First-principles data

[r2SCAN] Ir3Si2 (P-3m1): formation energy per atom = -0.69 eV per atom
[r2SCAN] EuGe2-type strontium digermanide(02-21) slab: surface energy γ = 0.70 J/m²
[r2SCAN] Al₂Ag₂Se₃S(110) slab (C2) (remark: from the mean of two faces 0.3 eV apart): ionisation energy I at the semilocal level = 6.01 eV, electron affinity χ from a semilocal functional = 4.05 eV
[r2SCAN] La5Pt4 (C2/m): formation energy per atom = -1.13 eV per atom
[a learned potential (on structures that it relaxed and DFT didn't)] LiNbO3-type nickel titanium trioxide, ion: Cu, by: interstitial, directions: 1: MLIP migration barrier of interstitial Cu along the lowest-energy path = 1.487 eV
[r2SCANh] In₇Bi₁₇O₃₆ (P1), without spin polarization: calculated electronic band gap = 3.25 eV
[r2SCAN] Pd₆FeMn(100) slab (P4/mmm): surface energy γ = 1.77 J/m²
[r2SCAN+rVV10] Y₄TeSe₃ (P6₃/mmc), neutral tellurium-site vacancy (V(Te)): total magnetic moment change ΔM upon vacancy formation = 0.00 μB
[r2SCAN+rVV10] Aurivillius-phase SrBi2Ta2O9 (Cmc21): theoretical density = 8.82 g/cm3, E_compound − E_competing phases = -24 meV/atom, E_coh per atom = 6.15 eV per atom [lab value: density = 8.785 g/cm³ (orthorhombic layered perovskite, theoretical density from lattice constants)]
[r2SCAN+rVV10] Zn₂SeS(100) slab (P-4m2): electron affinity χ from a semilocal functional = 3.84 eV, ionisation energy I at the semilocal level = 6.04 eV
[r2SCAN] SrZnSbF (P4/nmm): volume per atom = 21.8 A^3/atom
[r2SCAN] Ir₁₉Y₅P₁₂ (P-62m): volume per atom = 15.2 A^3/atom